Calculated properties

At the r2SCAN level, a (100) slab of Mo1 Ni2 Pt1 (I4/mmm, No. 139) (thickness t = 3.7 Å) shows an E_surf of 2.62 J/m2.
According to HSE06, a (112̄0) slab of Al1 C2 Ta2 Zr3 (P3m1, No. 156) (thickness t = 4.7 Å) (remark: doubtful: it includes the strain energy of another functional's geometry) has an E_surf of 2.43 J/m2.
According to vdW-DF3-opt1, a (0001) slab of Cu3 In2 (P3̄m1, No. 164) (thickness t = 16.1 Å) (remark: doubtful: it includes the strain energy of another functional's geometry) has an E_surf of 1.08 J/m2.
According to PBEsol+DMFT, orthogersdorffite (nickel sulfarsenide) has a max. long-lived d moment (PM state) of 0.147 Bohr magnetons, a largest instantaneous d-electron local moment of 1.061 Bohr magnetons and an effective mass enhancement of 1.274.